- In₄AuCo₇ (No. 10): PBEsol net moment 0.61 μB per atom
- VTiI₆ (No. 162): LDA (VWN) net moment 0.31 μB per atom
- MnCoPtNi (Imma), -1% biaxial strain in the (001) plane: PBEsol net moment 1.33 μB per atom
- FeBi₂ScO₆ (No. 146), +3% biaxial strain in the (0001) plane, other dimensions held: PBE0 net moment 0.50 μB per atom
- Ni₉PtFe₂ (No. 123): WC net moment 0.97 μB per atom
- FeRu (No. 65): PBEsol net moment 1.50 μB per atom
- Co (Im-3m): LDA net moment 1.61 μB per atom [lab value: saturation moment per atom = 1.41 μB (bcc)]
- Mn₂ScSb₂ (No. 164), +1.2% biaxial strain in the (0001) plane: PBEsol net moment 0.00 μB per atom
- RhCu (P-6m2): LDA net moment 0.00 μB per atom
- ZnMnAs (P4/nmm): PBEsol net moment 0.00 μB per atom
- NiCoB (No. 69), at 16 GPa: PBE net moment 0.16 μB per atom
- VTiO₄ (No. 119), at 12 GPa: LAK net moment 0.17 μB per atom